TaRe3S6Te2 (space group P-6m2) by DFT-LDA => magnetization M 0.00 μB/atom
barium lanthanum iron oxide (BaLaFe$_2$O$_6$) (space group #225) by DFT (PBEsol) => magnetization M 0.63 μB/atom